DFT results

HSEsol gives the (100) surface plane of Sc2HfGe2 (P4/mbm, No. 127) (14.2 Å thick) (remark: doubtful: it includes the strain energy of another functional's geometry) a specific surface energy of 2.08 J m⁻².